Calculated properties

Calculations on LiI(100) [Fm-3m]/SnO2(100) [P42/mnm] with r²SCAN+rVV10 with HSE06 band edges yield a valence band step from SnO2 to LiI of 2.56 eV and a conduction band step from SnO2 to LiI of 4.67 eV.
Calculations on ZnTiO3(0001) [R-3]/WS2(0001) [P63/mmc] with r²SCAN+rVV10 with HSE06 band edges yield a valence band step from WS2 to ZnTiO3 of -0.738 eV and a conduction band step from WS2 to ZnTiO3 of 2.52 eV.